Computed values

HSE run on Zn5In2TeSe7 [Cm, No. 8] finished: ρ = 5.304 g cm⁻³, average nearest-neighbor distance = 2.483 angstrom, cell length a = 14.11 angstrom, unit-cell parameter b = 8.189 angstrom, cell parameter along the c axis = 8.156 angstrom, conventional-cell β = 124.7 deg